| formula | symmetry | case | theory | remark | formation energy E<sub>f</sub> [eV] |
|---|---|---|---|---|---|
| Ge<sub>7</sub>Si<sub>5</sub> | Cm, monoclinic | neutral Si vacancy defect (VSi) (site 1 of 5), 36-atom supercell, Si-rich conditions | GGA-PBE | doubtful: it includes the strain energy of another functional's geometry | 2.25 |